| compound | case | method | remark | thermodynamic threshold energy at 0 K [eV] |
|---|---|---|---|---|
| gas-phase dissociative electron attachment e⁻ + MoCl4(PMe3)2 → MoCl3(PMe3)2⁻ + Cl | - | B2GP-PLYP-D3(BJ)//ωB97X-D3(BJ) | not checked against measurements | 1.53 |
| dissociative electron attachment to gas-phase RhF(CO)3 producing RhF(CO)2⁻ and CO | - | B2GP-PLYP-D3(BJ)//ωB97X-D3(BJ) | not checked against measurements | -0.93 |
| the gas-phase dissociative ionization e⁻ + Ta(NH2) → Ta⁺ + NH2 + 2 e⁻ | - | CCSD(T)//ωB97X-D3(BJ) | not checked against measurements; an atom's spin-orbit lowering may be too small | 11.53 |
| gas-phase ion-pair formation e⁻ + InMe3(SMe2) → InMe3⁻ + Me2S⁺ + e⁻ | - | PBE0-D3(BJ)//ωB97X-D3(BJ) | not checked against measurements | 8.77 |
| appearance of F⁺ from gaseous Ta(CF3)F4 under electron impact (co-products: Ta(CF3)F3 + 2 e⁻) | - | PBE0-D3(BJ)//ωB97X-D3(BJ) | not checked against measurements | 23.24 |
| appearance of Br⁺ from gaseous ReBr4 under electron impact (co-products: ReBr3 + 2 e⁻) | - | PBE0-D3(BJ)//ωB97X-D3(BJ) | not checked against measurements | 14.51 |
| gas-phase electron–GeFCl3 collision process yielding the GeCl3⁺ fragment ion, a neutral F atom and 2 free electrons | - | B2GP-PLYP-D3(BJ)//ωB97X-D3(BJ) | not checked against measurements | 13.54 |
| gas-phase ion-pair formation e⁻ + WCp2H → WCp2⁺ + H⁻ + e⁻ | - | ωB97M-V//ωB97X-D3(BJ) | not checked against measurements | 7.95 |
| the gas-phase dissociative ionization e⁻ + Ca(allyl) → Ca⁺ + allyl + 2 e⁻ | - | PBE0-D3(BJ)//ωB97X-D3(BJ) | not checked against measurements | 7.65 |
| the gas-phase ion-pair formation e⁻ + MoH2F → MoHF⁺ + H⁻ + e⁻ | - | PBE0-D3(BJ)//ωB97X-D3(BJ) | not checked against measurements | 10.47 |
| the gas-phase ion-pair formation e⁻ + ScCl3(NHMe2) → ScCl3⁻ + HNMe2⁺ + e⁻ | - | r2SCAN-D4//ωB97X-D3(BJ) | not checked against measurements | 7.89 |
| formation of the Ru(PF3)4⁺/H⁻ ion pair in electron collisions with free RuH(PF3)4 molecules | - | B2GP-PLYP-D3(BJ)//ωB97X-D3(BJ) | not checked against measurements | 9.89 |
| Lu⁺ + S + 2e⁻ channel of gas-phase LuS electron ionization | - | PBE0-D3(BJ)//ωB97X-D3(BJ) | not checked against measurements | 10.81 |
| appearance of H⁺ from gaseous AlH2(OH) under electron impact (co-products: AlH(OH) + 2 e⁻) | - | B2GP-PLYP-D3(BJ)//ωB97X-D3(BJ) | not checked against measurements | 17.08 |
| gas-phase ion-pair formation e⁻ + SiEtCl → SiEt⁺ + Cl⁻ + e⁻ | - | PBE0-D3(BJ)//ωB97X-D3(BJ) | not checked against measurements | 7.78 |
| gas-phase electron–NbO(OH) collision process yielding the Nb(OH)⁺ fragment ion, a neutral O atom and 2 free electrons | - | PBE0-D3(BJ)//ωB97X-D3(BJ) | not checked against measurements | 13.85 |
| gas-phase dissociative electron attachment e⁻ + Sb(iPr)Cl2 → Sb(iPr)Cl + Cl⁻ | - | CCSD(T)//ωB97X-D3(BJ) | not checked against measurements | -0.06 |
| the gas-phase dissociative ionization e⁻ + InCl2(PH3) → InCl2⁺ + PH3 + 2 e⁻ | - | PBE0-D3(BJ)//ωB97X-D3(BJ) | not checked against measurements | 8.62 |
| the gas-phase dissociative electron attachment e⁻ + SiMe2(OiPr) → SiMe(OiPr) + CH3⁻ | - | r2SCAN-D4//ωB97X-D3(BJ) | not checked against measurements | 2.41 |
| dissociative electron capture by gaseous NCl3 to give NCl2 + Cl⁻ | - | ωB97M-V//ωB97X-D3(BJ) | not checked against measurements | -2.11 |
| gas-phase dissociative electron attachment e⁻ + HfMeF3 → HfMeF2 + F⁻ | - | r2SCAN-D4//ωB97X-D3(BJ) | not checked against measurements | 3.81 |
| the gas-phase dissociative electron attachment e⁻ + CF2ClCF2Cl → CF2ClCF2 + Cl⁻ | parent molecule: 1,2-dichlorotetrafluoroethane | r2SCAN-D4//ωB97X-D3(BJ) | not checked against measurements | -0.14 |
| the gas-phase ion-pair formation e⁻ + SeH(NEtMe) → Se(NEtMe)⁺ + H⁻ + e⁻ | - | CCSD(T)//ωB97X-D3(BJ) | not checked against measurements | 9.51 |
| the gas-phase dissociative electron attachment e⁻ + SnH2F → SnH2⁻ + F | - | CCSD(T)//ωB97X-D3(BJ) | not checked against measurements | 2.68 |